DFT results

| Compound | Symmetry | Case | Theory | Remark | Surface energy [J/m²] |
|---|---|---|---|---|---|
| Ti5PtZn2(100) | I4/mmm, No. 139 | thickness t = 9.5 Å | HISS | doubtful: it includes the strain energy of another functional's geometry | 1.94 |
| La3Fe2B2N3 | I4/mmm | (100) surface, 3.6 Å film | PBEsol | - | 1.53 |
| Zr6VGa2 | P-62m | (10-10) surface, 13.0 Å film | HSE06 | doubtful: it includes the strain energy of another functional's geometry | 1.77 |
| CaMg2Ir(010) | Cmcm, No. 63 | thickness t = 10.2 Å | HSE06 | doubtful: it includes the strain energy of another functional's geometry | 0.65 |
| NiNbGe2 | P4/nmm | (101) surface, 10.1 Å film | HSE12s | doubtful: it includes the strain energy of another functional's geometry | 1.89 |
| CsCuS(100) | Cmcm, No. 63 | thickness t = 5.3 Å | r2SCAN | - | 0.22 |
| Zn2GeTe4(101) | I-42m, No. 121 | thickness t = 10.6 Å | WC | doubtful: it includes the strain energy of another functional's geometry | 0.33 |
| VW5Mo6(001) | Immm, No. 71 | thickness t = 13.3 Å | PET-OMAD-S (machine-learned potential) | - | 3.23 |
| CrAl2(001) | I41/amd, No. 141 | thickness t = 11.5 Å | MACE-MPA-0 (machine-learned potential) | - | 1.48 |
| Y3NiGa3Si2(10-10) | P-62m, No. 189 | thickness t = 17.6 Å | MS-B86bl | doubtful: it includes the strain energy of another functional's geometry | 1.04 |
| La2Pd6Sn(10-11) | P-3m1, No. 164 | thickness t = 7.7 Å | optB86b-vdW | doubtful: it includes the strain energy of another functional's geometry | 1.26 |
| Ir2PdGa3(101) | P4/mmm, No. 123 | thickness t = 8.4 Å | r2SCAN+SOC | doubtful: it includes the strain energy of another functional's geometry | 1.75 |
| Y2RuFe3 | P63/mmc | (10-10) surface, 13.1 Å film | HSE06 | doubtful: it includes the strain energy of another functional's geometry | 1.13 |
| Pt3Ni5(110) | P4/mmm, No. 123 | thickness t = 7.5 Å | MEAM (force field) | - | 1.97 |
| Pd3Bi(100) | Pmma, No. 51 | thickness t = 11.7 Å | HSE06 | doubtful: it includes the strain energy of another functional's geometry | 0.92 |
| VRh8(100) | I4/mmm, No. 139 | thickness t = 8.0 Å | LDA | doubtful: it includes the strain energy of another functional's geometry | 3.08 |